{"compound": "Ba2InCrO5", "space_group": "Ima2, No. 46", "method": "PBE+U", "net magnetization [μB per atom]": 0.00}